Computed values

As2S3 in No. 166 by DFT-LDA -> lowest zone-center optical phonon frequency (negative if imaginary) 82.67 1/cm
delta-NTi, +1.5% shear, axes [001] and [110] by MEAM (force field) -> lowest zone-center optical phonon frequency (negative if imaginary) 543.6 1/cm
MoS2Se2W in No. 156, under biaxial strain of -2% in the (0001) plane by r2SCAN+rVV10 -> lowest zone-center optical phonon frequency (negative if imaginary) 16.46 1/cm
Co3Fe in No. 164 by PET-OMat-S (machine-learned potential) -> lowest zone-center optical phonon frequency (negative if imaginary) 84.44 1/cm
Pb2S3Sn in No. 71 by PET-MAD-S 1.6 (machine-learned potential) -> lowest zone-center optical phonon frequency (negative if imaginary) -121.7 1/cm
AgCl2K in No. 164 by PW91 -> lowest zone-center optical phonon frequency (negative if imaginary) 62.60 1/cm
CrMoO5S in No. 6, -1.5% equibiaxial strain in (001), other strain components zero by PBE+D3(BJ) -> lowest zone-center optical phonon frequency (negative if imaginary) 30.13 1/cm
double perovskite MgO6Sr2W in No. 87 by r2SCAN meta-GGA -> lowest zone-center optical phonon frequency (negative if imaginary) 27.12 1/cm, mean clamped-ion dielectric constant 4.050, direction-averaged n(0) 2.013, signed birefringence (nε − nω) 0.011
CdHgMgS3 in No. 156 by DFT (PBEsol) -> lowest zone-center optical phonon frequency (negative if imaginary) 28.29 1/cm
As3Ga2In in No. 44 by GFN1-xTB (tight binding) -> lowest zone-center optical phonon frequency (negative if imaginary) 37.45 1/cm
Si5Sn in No. 156 by GFN1-xTB (tight binding) -> lowest zone-center optical phonon frequency (negative if imaginary) 51.33 1/cm
KO6ScTi2 in No. 123 by MACE-MPA-0+D3(BJ) (machine-learned potential) -> lowest zone-center optical phonon frequency (negative if imaginary) -263.6 1/cm
Al2TaW in No. 156 by PET-MAD-S 1.6 (machine-learned potential) -> lowest zone-center optical phonon frequency (negative if imaginary) -79.16 1/cm
CuPt-ordered In0.5Ga0.5Sb in No. 160, +2.4% equibiaxial strain in (0001), other strain components zero by DFT (PBE) -> lowest zone-center optical phonon frequency (negative if imaginary) 38.31 1/cm
AuS2Sb in No. 99, +2.4% axial strain along [110] at fixed cross-section by PBE+D3(BJ) -> lowest zone-center optical phonon frequency (negative if imaginary) 56.44 1/cm
ordered W0.5Mo0.5Al5 in No. 149 by PET-MAD-S 1.6 (machine-learned potential) -> lowest zone-center optical phonon frequency (negative if imaginary) 119.8 1/cm